DFT results

At the LAK with a full core hole on r2SCAN geometries level, a random O atom in InGaZnO4 (amorphous, low density, 4.75 g/cm³) (defect-free) (remark: such values missed their lab check; a learned potential made the glass) shows an O K-edge onset (σ = 0.25 Mb, 1 eV broadening, calibrated to expt. ZnO peak, avg. of 32 sites) of 531.76 eV, a minimum O K-edge absorption onset over 32 sites (cross-section threshold 0.25 Mb, 1 eV broadening, calibrated to the measured ZnO peak) of 531.04 eV, a max E_onset of the O K edge (32 sites, σ_abs = 0.25 Mb, broadening 1 eV, aligned to exp. ZnO peak) of 532.65 eV, an O K-edge onset std. dev. (1σ, 32 sites) of 0.47 eV, a ⟨E_onset⟩ of O K-edge XAS over the 4 sites bound to 2 Ga and 1 Zn (σ = 0.25 Mb, 1 eV smearing, energy scale set by the measured ZnO peak) of 532.40 eV and a ⟨E_onset⟩ of O K-edge XAS over the 5 sites bound to 2 In and 1 Ga (σ = 0.25 Mb, 1 eV smearing, energy scale set by the measured ZnO peak) of 531.53 eV.